Simulation summary

With r²SCAN+rVV10, we obtain for trigonal PoSeS (P3m1, No. 156) a ρ<sub>calc</sub> of 6.40 g cm⁻³, a ΔE vs. competing phases of -26 meV atom⁻¹ and an E<sub>coh</sub> per atom of 2.85 eV/atom.
With r²SCAN, we obtain for trigonal EuIr<sub>2</sub>P<sub>2</sub> (P3<sub>2</sub>21, No. 154) a max. atomic moment of 6.75 Bohr magnetons, a magnetization of 0.00 T and a ferromagnetic stabilization energy relative to the lowest competing magnetic order of -1 meV per magnetic atom.
With GW (G0W0@HSE06), we obtain for trigonal K<sub>3</sub>SeS<sub>2</sub> (P31m, No. 157) (start: HSE06) a computed band gap of 3.75 eV.
With r²SCAN, we obtain for K2PtTe (Cmcm) a volume of 30.9 Å^3/atom.